{"formula": "baddeleyite-type HfO2", "case": "(Nb_Hf + Y_Hf) complex, most stable configuration of each charge state", "xc": "HSEsol", "remark": "not checked against measurements", "relaxation volume for q = -1, E_F at the VBM [Å3]": 6.4, "relaxation volume in charge state -1 with the Fermi level at the conduction band minimum [Å3]": 4.6}